First-principles data

Sc2GaAl3N6 (Cm) | DFT-HSE06 (remark: doubtful: it includes the strain energy of another functional's geometry) | total energy with respect to the C2/m configuration with 57% unlike-atom pairs: -24.28 meV atom⁻¹